MACE-MPA-0 (machine-learned potential) predicts that Y3PdLiAg (I4/mmm, No. 139) has an energy of formation of -0.39 eV per atom.
DFT-LDA gives Hg3Zn3S5Se (P3m1, No. 156) (remark: doubtful: it includes the strain energy of another functional's geometry) an energy of formation of -0.53 eV per atom.
DFT (PBEsol) gives MnCr2S4 (P-1) an energy of formation of -0.71 eV per atom.
rMS-RPBEl gives antiperovskite Ca3SnO an energy of formation of -1.54 eV per atom.
MACE-MPA-0 (machine-learned potential) gives indium antimonate (I-4, No. 82) (remark: doubtful: it relaxed to a cell whose proportions differ from the given one's by over 8%) an energy of formation of -1.38 eV per atom.
r²SCAN+D3(BJ) predicts that Na2SrOsO6 (Fm-3m) has an energy of formation of -1.68 eV per atom.
DFT (r2SCAN) predicts that NbPdGe (I4/mmm, No. 139) has an energy of formation of -0.44 eV per atom.
vdW-DF-cx predicts that Ca2Au2PSb (P3m1, No. 156) (remark: doubtful: it includes the strain energy of another functional's geometry) has an energy of formation of -0.81 eV per atom.